Calculated properties

Q: What does hybrid DFT (HSE06) give for a neutral S vacancy in InGaS2 [I4/mcm] (32-atom cell)?
A: The N(E) within ~0.4 eV of EF is 0.057 states/eV per atom.